DFT results

We ran RPBE on r²SCAN+rVV10 geometries on Ir (single atom) / free-standing pristine 1L InSe (remark: not checked against measurements) and found that its barrier to cross the sheet from its most stable binding site is 1.77 eV.

We ran HSE06+rVV10 on r²SCAN+rVV10 geometries on single Hf atom on freestanding pristine monolayer 1T-PtS2 (remark: not checked against measurements) and found that its barrier to cross the sheet from its most stable binding site is 3.00 eV.

When single Ir atom on freestanding graphene with a divacancy whose 4 edge carbons each bind a single H is calculated with RPBE on r²SCAN+rVV10 geometries (remark: not checked against measurements; leaving the opening costs more; a lower state that displaces an atom of the sheet isn't counted), the barrier to cross the sheet from its most stable binding site is 1.74 eV.

We ran HSE06+rVV10 on r²SCAN+rVV10 geometries on one molybdenum atom on free-standing monolayer 1H-WSe2 with oxygen in place of one selenium of the upper face (remark: not checked against measurements; assumes that the spin changes freely; a lower state that displaces an atom of the sheet isn't counted) and found that its barrier to cross the sheet from its most stable binding site is 1.79 eV.

We ran rev-vdW-DF2 on r²SCAN+rVV10 geometries on single Au atom on freestanding pristine hexagonal bilayer SiO2 (remark: not checked against measurements) and found that its barrier to cross the sheet from its most stable binding site is 0.80 eV.

We ran rev-vdW-DF2 on r²SCAN+rVV10 geometries on Al/GaS monolayer with one upper-face S monovacancy (one Al atom, no substrate) (remark: not checked against measurements; a lower state that displaces an atom of the sheet isn't counted) and found that its barrier to cross the sheet from its most stable binding site is 1.55 eV.

When single W atom on freestanding pristine monolayer WS2 in the 1H phase is calculated with RPBE on r²SCAN+rVV10 geometries (remark: not checked against measurements; assumes that the spin changes freely; a lower state that displaces an atom of the sheet isn't counted), the barrier to cross the sheet from its most stable binding site is 2.61 eV.

We ran HSE06+rVV10 on r²SCAN+rVV10 geometries on a single Ti atom on free-standing graphene with an O-doped divacancy (4 rim C atoms replaced by O) (remark: not checked against measurements; leaving the opening costs more; a lower state that displaces an atom of the sheet isn't counted) and found that its barrier to cross the sheet from its most stable binding site is 1.74 eV.

We ran RPBE on r²SCAN+rVV10 geometries on Nb (single atom) / free-standing pristine 1L InSe (remark: not checked against measurements; the highest hop lies on one face, not in the crossing; a lower state that displaces an atom of the sheet isn't counted) and found that its barrier to cross the sheet from its most stable binding site is 0.63 eV.

We ran r²SCAN+rVV10 on one molybdenum atom on free-standing monolayer 1H-MoSe2 with oxygen in place of one selenium of the upper face (remark: not checked against measurements; assumes that the spin changes freely) and found that its barrier to cross the sheet from its most stable binding site is 2.03 eV.

We ran rev-vdW-DF2 on r²SCAN+rVV10 geometries on individual V atom on a free-standing 1H-WS2 membrane with a single-atom W vacancy (remark: not checked against measurements; leaving the opening costs more) and found that its barrier to cross the sheet from its most stable binding site is 6.22 eV.

We ran HSE06+rVV10 on r²SCAN+rVV10 geometries on single W atom on freestanding pristine hexagonal bilayer SiO2 (remark: not checked against measurements; the top is a crossing of two electronic states; a lower site may be missing; assumes that the spin changes freely) and found that its barrier to cross the sheet from its most stable binding site is 1.90 eV.

When one Cr atom on free-standing monolayer InSe with one Se vacancy in the upper face is calculated with rev-vdW-DF2 on r²SCAN+rVV10 geometries (remark: not checked against measurements), the barrier to cross the sheet from its most stable binding site is 1.54 eV.

We ran r²SCAN+rVV10 on single Nb atom on freestanding pristine monolayer MoSe2 in the 1H phase (remark: not checked against measurements; assumes that the spin changes freely; a lower state that displaces an atom of the sheet isn't counted) and found that its barrier to cross the sheet from its most stable binding site is 1.71 eV.

When Ir/GaS monolayer with one upper-face S monovacancy (one Ir atom, no substrate) is calculated with r²SCAN+rVV10 (remark: not checked against measurements; the highest hop lies on one face, not in the crossing), the barrier to cross the sheet from its most stable binding site is 6.07 eV.

When one Ru atom on substrate-free monolayer 1H-MoS2 with one vacant Mo site is calculated with rev-vdW-DF2 on r²SCAN+rVV10 geometries (remark: not checked against measurements; leaving the opening costs more), the barrier to cross the sheet from its most stable binding site is 5.24 eV.